Simulation summary

Q: What does GGA-PBE give for TiV$_2$NbO$_8$ (#65) (ε_[100] = -1%, uniaxial)?
A: The net moment is 0.25 μB/atom.

Q: What does GGA-PBEsol give for AuFeOTe (#67)?
A: The net moment is 0.00 μB/atom.

Task: estimate the r2SCAN meta-GGA result for CdMnTiO$_4$ (#74).
Answer: net moment 0.00 μB/atom

Q: What does DFT-LDA give for Er$_2$CuAl$_3$ (#166) (ε_[0001] = -1.6%, uniaxial)?
A: The net moment is 0.81 μB/atom.

Q: What does PBE+U give for EuCo$_4$C$_4$ (#137)?
A: The net moment is 0.00 μB/atom.

Task: estimate the GGA-PBE result for Ba$_2$TiMnO$_6$ (#123) (remark: not the ground state).
Answer: net moment 0.30 μB/atom

Q: What does GGA-PBE give for V2RuFe (P4/mmm) (+1.6% biaxial strain in the (100) plane, other dimensions held)?
A: The net moment is 0.31 μB/atom.

Task: estimate the GGA-PBEsol result for AgCrSSe (R3m) (+0.5% uniaxial strain along [0001]).
Answer: net moment 0.75 μB/atom

Task: estimate the GGA-PBEsol result for an isolated sheet of CuFeCl$_4$ (in-plane strain: +0.5%, biaxial).
Answer: net moment 0.83 μB/atom

Task: estimate the DFT-LDA result for CaZrMn$_2$Co$_2$ (#44) ((001) in-plane biaxial strain of +2%, no out-of-plane cell relaxation).
Answer: net moment 0.74 μB/atom

Q: What does GGA-PBEsol give for Fe$_3$Co$_{10}$Mn (#156)?
A: The net moment is 1.38 μB/atom.

Q: What does r2SCAN meta-GGA give for MnPt (Pm-3m) (remark: not the ground state)?
A: The net moment is 2.29 μB/atom.

Q: What does GGA-PBEsol give for MnZn$_3$ (#221) (constrained to the MnNi$_3$ lattice)?
A: The net moment is 0.35 μB/atom.

Q: What does GGA-PBE give for Fe$_3$Co$_2$Mn (#65)?
A: The net moment is 2.17 μB/atom.

Task: estimate the r2SCAN meta-GGA result for Rb$_3$NiV$_2$O$_8$ (#164).
Answer: net moment 0.21 μB/atom

Task: estimate the r2SCAN+rVV10 result for Ca$_2$FeSbO$_6$ (#11) (remark: not the ground state).
Answer: net moment 0.50 μB/atom

Q: What does r2SCAN+rVV10 give for CoNi$_2$ (#164)?
A: The net moment is 1.07 μB/atom.

Task: estimate the rVV10 result for iron telluride (#63) (constrained to the VTe lattice).
Answer: net moment 0.00 μB/atom

Task: estimate the GGA-PBE result for CoAu$_2$Cu$_3$ (#10) ((001) biaxial strain, ε = +1%).
Answer: net moment 0.27 μB/atom

Q: What does PBE+D3(BJ) give for Fe$_4$SeTe$_3$ (#99) (ε_[100] = -1.5%, uniaxial)?
A: The net moment is 0.98 μB/atom.

Task: estimate the GGA-PBEsol result for Co$_3$Cu$_3$Sn$_2$ (#25) (ε_[010] = -0.75%, uniaxial).
Answer: net moment 0.23 μB/atom

Task: estimate the LDA+U result for NaCrS2 (P-3m1).
Answer: net moment 0.75 μB/atom

Q: What does GGA-PBEsol give for Co$_4$NiGe (#187) (under 7.5 GPa pressure)?
A: The net moment is 0.84 μB/atom.

Q: What does WC give for NbTaCo$_2$ (#123)?
A: The net moment is 0.82 μB/atom.

Task: estimate the LAK result for H$_2$MnO$_2$ (#12) (ε_[100] = +1%, uniaxial).
Answer: net moment 0.00 μB/atom

Task: estimate the mBJ result for vanadium monoxide (#166).
Answer: net moment 0.00 μB/atom

Task: estimate the rVV10 result for Cr2AsBr (P3m1) (at 4 GPa).
Answer: net moment 0.29 μB/atom

Task: estimate the GGA-PBE result for TiCoGe (#189) ((11-20) biaxial strain, ε = +1.2%).
Answer: net moment 0.07 μB/atom

Task: estimate the GGA-PBEsol result for RhFe$_4$ (#166) (remark: doubtful).
Answer: net moment 2.15 μB/atom
Experimentally, Fe0.8Rh0.2 (alloy) has a saturation moment per atom of 2.42 μB.

Task: estimate the optB88-vdW result for FePtNi$_6$ (#123).
Answer: net moment 0.83 μB/atom

Q: What does GGA-PBE give for HfCo$_4$As$_2$ (#31)?
A: The net moment is 0.00 μB/atom.

Q: What does r2SCAN meta-GGA give for AuCo4In3 (P-6m2)?
A: The net moment is 0.96 μB/atom.